Calculated properties

With rev-vdW-DF2, we obtain for manganese adatom on a free-standing trigonal-prismatic (2H) MoS2 monolayer a most stable charge state for E_F at midgap of 1 e.

Calculations on an interstitial hydrogen atom complexed with chlorine replacing oxygen in monoclinic zirconium dioxide (P21/c) (defect charge -1, S = 1/2, O position (3 × Zr, d_avg = 2.09 Å), ~C1 point symmetry) with r2SCAN on HSE06 geometries yield a total chlorine spin population of 0.02 electrons, a total hydrogen spin population of 0.01 electrons, a total oxygen spin population of 0.26 electrons and a total zirconium spin population of 0.71 electrons.

With LAK with a full core hole on r2SCAN geometries, we obtain for an O atom (neighbours In at 2.05 Å (which has 5 O), In at 2.08 Å (5 O), In at 2.09 Å (5 O)) in amorphous indium zinc oxide with an atomic In:Zn ratio of 5:1 (pristine, quenched model 4, 1 eV broadening, energies calibrated against the measured ZnO peak) (remark: not checked against measurements; a learned potential made the glass) a peak absorption cross section at the oxygen K edge (1st peak out of 2) of 0.92 Mb and an oxygen K-edge photoabsorption cross section at peak 2 of 2 of 0.88 Mb.

Calculations on a Zn atom (bonded to 4 O; 3.03 Å from the defect) at an O vacancy (charge +2; the missing O was bonded to 4 Zn; nearest metals Zn at 1.5 Å, Zn at 1.9 Å, Zn at 2.8 Å, Zn at 2.9 Å and Zn at 3.0 Å) in amorphous indium zinc oxide with an atomic In:Zn ratio of 1:3 with LAK on r2SCAN geometries (remark: such values missed their lab check; a learned potential made the glass; includes a lasting rearrangement of the glass) yield a ⁶⁷Zn NMR quadrupolar coupling parameter C_Q of 26.1 MHz.

With r2SCAN with HSE06 band edges, we obtain for an interstitial palladium atom in ordered In0.25Al0.75As (P-43m) (atomically ordered alloy, each species in equilibrium with its pure elemental phase) (remark: a lower state may be missing; not checked against measurements) an energy of defect formation with the Fermi level at the gap centre of 0.82 eV and a stable charge state q at midgap E_F of 0.00 e.

Calculations on the reaction Ir(C2H4)2(acac)* → Ir(C2H4)(acac)* + C2H4* on Ir(211) precovered with 1.6 acac per nm² (1.82 nm² cell, acac: acetylacetonate) with harmonic transition-state theory on RPBE//rev-vdW-DF2 (remark: the layer has a lower arrangement that the search missed; the barrier may be too high, as the path starts above the reactants' lowest state; the layer rearranges into a higher form than its reference, and a lower one may exist; the search may have missed a lower arrangement of the layer; DFT didn't follow the whole path; may be too fast, as any rise to the separated fragments isn't counted; the reactant is unbound in this method, so this means little) yield a log10 k_f(200 °C) in s⁻¹ of 7.6, a log10 k_f(300 °C) in s⁻¹ of 8.5 and a log10 k_f(400 °C) in s⁻¹ of 9.0.

Calculations on vanadium replacing silicon complexed with a silicon antisite on the carbon site in 4H-silicon carbide (P63mc) (minimum-energy configuration at every charge state) with HSE06 (remark: not checked against measurements) yield a ΔE^f (q = +1, E_F = E_v, hydrostatic, ΔV/V_0 = -1.5%) of 323 meV, a ΔE^f (q = +1, E_F = E_v, hydrostatic, ΔV/V_0 = +1.5%) of -316 meV, a change in defect formation energy at -2% biaxial strain in the (001) plane for charge state +1, with the Fermi level at the VBM of 1147 meV, a change in defect formation energy at +2% biaxial strain in the (001) plane for charge state +1, with the Fermi level at the VBM of -926 meV, a formation enthalpy change of the defect in charge state +1 with uniaxial loading along [100] to -1% strain, preferred orientation, Fermi energy at the valence-band edge of 271 meV and a formation enthalpy change of the defect in charge state +1 with uniaxial loading along [100] to +1% strain, preferred orientation, Fermi energy at the valence-band edge of -173 meV.

Calculations on a V_O defect in the vicinity of the interface between Al2O3 and the As-terminated (001) surface of In0.5Ga0.5As (3.6 Å into the amorphous Al2O3 from interface 2, the lower As-terminated (001) face of In0.5Ga0.5As against Al2O3, at a site bonded to 3 Al) with HSE06 (remark: one site in one model; one charge is only metastable; includes a wider rearrangement of the stack; a lower structure may be missing; this method missed its lab check; includes rebonding) yield a mass-weighted atomic displacement on charge capture or emission, ΔQ (+2/+1) of 13.9 amu^½ Å.

With r2SCAN, we obtain for tin replacing indium complexed with nitrogen replacing oxygen in IGZO (P2/m) (with cation ordering, the In site having 6 O at 2.19 Å on average and the O site 1 Ga + 3 In at 2.15 Å on average, spin moment 1 μB at charge +3 and 2 μB at charge +2, metastable form taken at charge +2) (remark: it has rearranged away from the named sites; one charge is never the lowest (negative U); the pair isn't bound at some charges; one vibration describes it poorly; such barriers missed their lab check, and real ones can be far lower) a classical thermal barrier for hole capture from the 1D configuration-coordinate model, starting charge state +2 of 0.08 eV.

With LAK on r2SCAN geometries, we obtain for Mo-doped Zn2SnO4 (P4122) with 3.12% of the Zn sites substituted (7.7×10²⁰ cm⁻³) (neutral dopants periodically arranged on sites with 6-fold oxygen coordination, undoped lattice constants from r2SCAN, SOC omitted) (remark: the same calculation in HSE06 missed its lab check) a height of the Fermi level above the valence band top of 3.217 eV, an upward shift of the absorption onset energy of 0.944 eV, an electron conductivity effective mass of 0.407 m_e and an unscreened plasma frequency of 1.62 eV.

Calculations on a Si dangling bond (backed by three Si, a centre of the Pb family) with added H near the interface of Si(001)/SiO2 interface, model 2 (1.1 angstroms inside the silicon from interface 1) with HISS (remark: one site in one model; a lower structure may be missing; the same calculation in HSE06 missed its lab check) yield an energy change on passivation, with atoms exchanged with H2 molecules and the Fermi level at the centre of the silicon band gap (negative if energy is released) of -1.15 eV.

With detailed balance with unit sticking on r2SCAN+rVV10//rev-vdW-DF2, we obtain for SiCl3CH3 on a C54 TiSi2(131) surface terminated by both Si and Ti atoms (indexed with a < b < c) (remark: the same calculation in rev-vdW-DF2 missed its lab check on binding energies) a lg(k_des/s⁻¹) at T = 200 °C of 6.2, a lg(k_des/s⁻¹) at T = 300 °C of 7.9 and a lg(k_des/s⁻¹) at T = 400 °C of 9.0.

Calculations on the reaction NiCp(NO)* → Ni(cyclo[CCHCHCHCH])(NO)* + H* on Ni-terminated δ-Ni2Si(100) (axes b < a < c) precovered with 15.3 Si per nm² (slab cell with a surface area of 1.05 nm²) with r2SCAN+rVV10//rev-vdW-DF2 (remark: this method puts whole depositions too far uphill; the surface itself rearranges; an adsorbed state may be short-lived) yield a ΔE_rxn (species adsorbed separately) of -0.26 eV.

With r2SCAN+rVV10, we obtain for an individual gold adatom on the surface of monolayer 1T-ZrS2 (remark: this method missed its lab check on metal adatoms; may depend on the cell and k-mesh) an energy of adsorption from the free atom (negative for stable adsorption) of -1.698 eV.

With HSE06 (partly with r2SCAN force constants) + T-matrix and Boltzmann transport, we obtain for boron replacing oxygen in wurtzite zinc(II) oxide (P63mc) (defect charge +3, off-center B resembling an interstitial next to a vacancy, scattering by free carriers excluded, 1e20 defects per cm³) (remark: the same calculation in r2SCAN missed its lab check on dopants that give free carriers; the defect's scattering is probably a little low; from a small supercell, whose images affect the defect strongly; the force constants are rough) an average phonon-defect scattering rate at 1.5 THz due to force-constant changes only of 120 ns⁻¹, an average phonon-defect scattering rate at 2 THz due to force-constant changes only of 170 ns⁻¹, an average phonon-defect scattering rate at 3 THz due to force-constant changes only of 160 ns⁻¹ and an average phonon-defect scattering rate at 4 THz due to force-constant changes only of 180 ns⁻¹.

With r2SCAN ΔSCF on r2SCAN+rVV10 geometries, we obtain for an I atom (bonded to 2 La of the surface; accepting 2 H bonds from O) of reacted SiH2I2 (split into H2ISi (on O) and I (on La)) on hydroxyl-terminated hexagonal La2O3(0001) with a surface OH density of 10.0 nm⁻² (adsorbed at a surface density of 0.83 × 10¹⁴ per cm²) (remark: its lab check passed, but had no case like this; one of several forms of this termination; the surface is metastable, as it has a lower form; other products may be lower; a little less sure, as it converged slowly) a BE(I 3d5/2) relative to E_vac of the surface prior to adsorption (single-line experimental calibration) of 622.52 eV.